{"compound": "V2MoMn", "space_group": "Fm-3m, No. 225", "system": "(110) face, 10.4 Å slab", "method": "r²SCAN", "surface energy [J/m2]": 3.09}